Computed values

Q: What does PBEsol give for FePt₂Ni₈(100) surface (C2/m) (6.2 Å thick layer)?
A: The net magnetization is 0.86 μB per atom.